(100) tetragonal LiO2Ti surface (space group I4_1/amd, tetragonal), d_slab = 4.1 Å by DFT-PBE -> work function 1.87 eV
InAg3 (space group I4/mmm), (100) surface, 4.2 Å film by optB88-vdW (remark: doubtful: the k-mesh, or the interpolation on it, may be too coarse) -> density of states within about 0.2 eV of the Fermi level 0.309 states/eV per atom
MgZnO2, (001) film, about 11 Å thick, with Hg for the outermost Zn by WC -> work function 3.60 eV
monoclinic N3NbTa5 (space group Cm, monoclinic), Nb_Ta^{0} defect (site 3 of 3), relative to the pure elements, supercell of 27 atoms by MACE-MPA-0 (machine-learned potential) -> formation energy 0.06 eV
Si2CGe (space group P3m1), (11-20) surface, 8.5 Å film by PET-MAD-S 1.6 (machine-learned potential) -> surface energy 0.43 J/m²
tetragonal KBiS2 (potassium bismuth sulfide) (space group P4/mmm, tetragonal), (110) slab, d_slab = 11.8 Å by DFT-PBEsol -> electron affinity 4.22 eV
cubic Ge3N4 (germanium nitride) (space group I-43d, cubic), Bi_Ge defect, 8.33% Bi substitution by DFT-PBEsol -> lattice constant a 6.934 Å, mean distance from the doped site to its 4 nearest neighbours 2.173 Å, change in volume per atom 4.273 %
(100) tetragonal LaO8Si2Ta surface (space group I-4m2, tetragonal), d_slab = 3.4 Å by HSE06@PBE -> calculated band gap 3.78 eV
rhombohedral Sc2O3 (scandium oxide) (space group R-3c, rhombohedral), (0001) slab, d_slab = 7.1 Å by DFT-PBEsol -> calculated band gap 4.78 eV [observed: bulk Sc2O3 (cubic, Ia-3): band gap 6.0 eV]
tetragonal AlCu2GaSe4 (space group I-4, tetragonal), Bi_Se defect, site fraction 1/16 by PBE+D3(BJ) (remark: doubtful: it includes the strain energy of another functional's geometry) -> substitution energy 2.26 eV
(101) tetragonal InKTe2 surface (space group I4/mcm, tetragonal), d_slab = 11.1 Å by DFT-PBEsol -> mean distance to the nearest neighbour 2.936 Å, distance between the film's outermost nuclei 9.415 Å, shortest distance between two atoms 2.628 Å
orthorhombic SiC (silicon carbide) (space group Pmm2, orthorhombic), Ga_C defect (next to 4 C), biaxial ε_∥ = +2.4% on (010), doping level 1/16 by PBE+D3 -> density of states within about 0.4 eV of the Fermi level 0.101 states/eV per atom